First-principles data

Task: estimate the LDA result for aluminum phosphide (P4_2/mnm).
Answer: formation enthalpy -0.54 eV/atom
Experimentally, AlP (F-43m) has a formation enthalpy of -39.3 kcal/mol (298 K).

Q: What does SCAN give for Ni3PdGa8 (Pm-3m) (remark: doubtful: it includes the strain energy of another functional's geometry)?
A: The formation enthalpy is -0.39 eV/atom.

Q: What does HSE06 give for Rh2O3(II)-type gallium oxide (+2% [001] uniaxial strain, lateral dimensions fixed)?
A: The average nearest-neighbor distance is 1.942 Å, the smallest first-neighbour distance of oxygen is 1.940 Å and the longest O–X distance (X = first-shell neighbor) is 2.122 Å.

Q: What does LDA give for Zr2Au4ZnAl (P-3m1)?
A: The D(E) averaged from about 0.2 eV below to about 0.2 eV above E_F is 0.490 states/eV per atom.

Task: estimate the r²SCAN result for KAgO2 (Cmcm).
Answer: formation enthalpy -0.78 eV/atom

Q: What does r²SCAN give for RbKSe (P4_2/mmc)?
A: The directionally averaged hole effective mass (harmonic mean) is 2.529 m_0.

Task: estimate the rVV10 result for CuAgAl2C2O2Cl8 (P1) (+1.5% [010] uniaxial strain, lateral dimensions fixed).
Answer: calculated minimum direct band gap 3.430 eV

Q: What does r²SCAN+D3(BJ) give for Bi3S3O2 (I4/mmm)?
A: The calculated minimum direct band gap is 0.556 eV.